Computed values

With r2SCAN+rVV10, we obtain for C6H4CrErNO6 (P212121) an electron density-of-states effective mass of 9.8 m0, a conduction band effective density of states Nc at room temperature of 7.7e+20 per cm³, an energy separation to the next conduction band of 0.00 eV, a hole mass of 14 m0, a hole DOS effective mass of 11 m0 and a VB effective density of states at room temperature of 9.1e+20 per cm³.
With r2SCAN+rVV10, we obtain for MgSe (#166) an electron density-of-states effective mass of 0.26 m0, a conduction band effective density of states Nc at room temperature of 3.4e+18 per cm³, an energy separation to the next conduction band of 1.34 eV, a hole mass of 1.0 m0, a hole DOS effective mass of 4.7 m0 and a VB effective density of states at room temperature of 2.6e+20 per cm³.
With r2SCAN, we obtain for Li3LaY2Se6 (#12) an electron density-of-states effective mass of 1.2 m0, a conduction band effective density of states Nc at room temperature of 3.2e+19 per cm³, an energy separation to the next conduction band of 0.37 eV, a hole mass of 0.85 m0, a hole DOS effective mass of 2.1 m0 and a VB effective density of states at room temperature of 7.9e+19 per cm³.
With r2SCAN+rVV10, we obtain for ordered In0.5Al0.5Sb (#160) an electron density-of-states effective mass of 0.21 m0, a conduction band effective density of states Nc at room temperature of 2.4e+18 per cm³, an energy separation to the next conduction band of 0.18 eV, a hole mass of 0.31 m0, a hole DOS effective mass of 0.80 m0 and a VB effective density of states at room temperature of 1.8e+19 per cm³.
Calculations on Rb2NbPdS4 (#70) with r2SCAN+rVV10 yield an electron density-of-states effective mass of 1.9 m0, a conduction band effective density of states Nc at room temperature of 6.8e+19 per cm³, a separation between the lowest conduction band and the next one of the same spin of 1.55 eV, a hole mass of 3.3 m0, a hole DOS effective mass of 3.8 m0 and a VB effective density of states at room temperature of 1.9e+20 per cm³.
Calculations on C2H6N4S2 (#15) with r2SCAN+rVV10 yield an electron density-of-states effective mass of 5.1 m0, a conduction band effective density of states Nc at room temperature of 2.9e+20 per cm³, an energy separation to the next conduction band of 0.00 eV, a hole mass of 5.3 m0, a hole DOS effective mass of 5.2 m0 and a VB effective density of states at room temperature of 3e+20 per cm³.
Calculations on K3NdAc2Te6 (C2/m) with r2SCAN+rVV10 yield an electron density-of-states effective mass of 1.1 m0, a conduction band effective density of states Nc at room temperature of 3e+19 per cm³, an energy separation to the next conduction band of 0.24 eV, a hole mass of 0.81 m0, a hole DOS effective mass of 1.2 m0 and a VB effective density of states at room temperature of 3.4e+19 per cm³.
With r2SCAN+rVV10, we obtain for Fr2O2 (#71) an electron density-of-states effective mass of 0.87 m0, a conduction band effective density of states Nc at room temperature of 2e+19 per cm³, an energy separation to the next conduction band of 0.83 eV, a hole mass of 1.6 m0, a hole DOS effective mass of 1.6 m0 and a VB effective density of states at room temperature of 5.2e+19 per cm³.
With r2SCAN+U+rVV10, we obtain for Ni(OH)Cl (#160) an electron density-of-states effective mass of 9.7 m0, a conduction band effective density of states Nc at room temperature of 7.6e+20 per cm³, a separation between the lowest conduction band and the next one of the same spin of 0.40 eV, a hole mass of 2.3 m0, a hole DOS effective mass of 5.2 m0 and a VB effective density of states at room temperature of 3e+20 per cm³.
With r2SCAN+rVV10, we obtain for TlCaErBr6 (#163) an electron density-of-states effective mass of 2.5 m0, a conduction band effective density of states Nc at room temperature of 1e+20 per cm³, an energy separation to the next conduction band of 0.00 eV, a hole mass of 0.80 m0, a hole DOS effective mass of 0.77 m0 and a VB effective density of states at room temperature of 1.7e+19 per cm³.
Calculations on Ba2ZnSi2S7 (#15) with r2SCAN+rVV10 yield an electron density-of-states effective mass of 0.59 m0, a conduction band effective density of states Nc at room temperature of 1.1e+19 per cm³, an energy separation to the next conduction band of 0.18 eV, a hole mass of 1.4 m0, a hole DOS effective mass of 2.0 m0 and a VB effective density of states at room temperature of 6.9e+19 per cm³.
Calculations on Cs2CdH2Br6 (C2/m) with r2SCAN+rVV10 yield an electron density-of-states effective mass of 0.39 m0, a conduction band effective density of states Nc at room temperature of 6.2e+18 per cm³, an energy separation to the next conduction band of 0.96 eV, a hole mass of 1.4 m0, a hole DOS effective mass of 2.9 m0 and a VB effective density of states at room temperature of 1.2e+20 per cm³.
Calculations on RaFeOsO6 (#149) with r2SCAN+U yield an electron density-of-states effective mass of 3.3 m0, a conduction band effective density of states Nc at room temperature of 1.5e+20 per cm³, a separation between the lowest conduction band and the next one of the same spin of 0.61 eV, a hole mass of 9.0 m0, a hole DOS effective mass of 11 m0 and a VB effective density of states at room temperature of 8.7e+20 per cm³.
With r2SCAN+rVV10, we obtain for CsCeNiS3 (#63) an electron density-of-states effective mass of 8.7 m0, a conduction band effective density of states Nc at room temperature of 6.5e+20 per cm³, a separation between the lowest conduction band and the next one of the same spin of 0.00 eV, a hole mass of 8.0 m0, a hole DOS effective mass of 10 m0 and a VB effective density of states at room temperature of 7.9e+20 per cm³.
With r2SCAN, we obtain for CsGeH3 (#62) an electron density-of-states effective mass of 0.90 m0, a conduction band effective density of states Nc at room temperature of 2.1e+19 per cm³, an energy separation to the next conduction band of 0.00 eV, a hole mass of 1.3 m0, a hole DOS effective mass of 1.3 m0 and a VB effective density of states at room temperature of 3.8e+19 per cm³.
With r2SCAN+rVV10, we obtain for C6H4N2O (P21/c) an electron density-of-states effective mass of 11 m0, a conduction band effective density of states Nc at room temperature of 9.5e+20 per cm³, an energy separation to the next conduction band of 0.00 eV, a hole mass of 4.4 m0, a hole DOS effective mass of 5.9 m0 and a VB effective density of states at room temperature of 3.6e+20 per cm³.